Calculated properties

Crystal, Space group, Case, Functional, Remark, Result
L10 NiPt, "P4/mmm, no. 123", -, "r2SCAN, from the Fermi surface", -, ⟨ħω_p⟩ 7.15 eV
(001) Ge3TeSe2 surface, "C2/m, no. 12", -, r2SCAN+rVV10, -, ionisation energy 4.4 eV
LaMgB3O7, "Cmme, no. 67", -, r2SCAN, -, atomic volume 9 A^3/atom
NaTl3Se4, P4/mcc, (110) surface, r2SCAN, may be polar, γ_surf 0.5 J/m2